{"formula": "bare, unpassivated (10-10) GaN", "case": "surface Ga atom (bonded to 3 N, and to Cl of the adsorbate; 0.1 Å below the adsorbate-free surface's top heavy atom; one of 3 alike) beside the adsorbed product of the step HfCl4 → HfCl3* + Cl*, areal coverage of 1.01 per square nanometer", "xc": "r²SCAN on r²SCAN+rVV10 geometries", "remark": "the product may have lower forms", "ground-state partial charge on Ga from Bader analysis [e]": 1.58, "Bader atomic charge q(Ga) in the core-hole final state, hole charge counted [e]": 1.88, "spread of the Ga 2p3/2 initial-state shifts across like atoms (highest minus lowest) [eV]": 0.19}
{"formula": "beta-gallia", "sg": "C2/m, monoclinic", "case": "Ca_Ga defect, defect charge -1, Ga site with CN = 6, host d(Ga–O) = 1.94–2.07 Å", "xc": "r²SCAN", "Q_Ga (Bader, single atom at r = 3.4 Å from the defect centre) [e]": 1.91}